Calculated properties

HSE03+SOC run on NbRuNiAl (I-4m2) (remark: without LO-TO splitting) finished: highest-frequency Γ mode without LO–TO splitting = 340 cm^-1
MS-B86bl run on CdHfN2 (I-42d) finished: average volume per atom = 15.7 Å^3/atom